Within r2SCAN meta-GGA, B-doped Σ9 (221)[1-10] symmetric tilt grain boundary of fcc Rh (areal solute density 1/0.87 nm⁻²) (remark: not checked against measurements; the host has moments that may be an artifact) is found to have an E_seg^FS of an interstitial solute from bulk Rh, solute kept at its as-cleaved position (negative = bound) of -0.62 eV.